First-principles data

DFT-r2SCAN gives Au4Ho (space group I4/m) a gold electric field gradient (Vzz) of -8.23 ×10²¹ V/m², a gold electric field gradient (EFG) asymmetry parameter of 0.61, an Au quadrupolar coupling magnitude of 109 MHz and a highest ν_NQR(Au) of 57.7 MHz.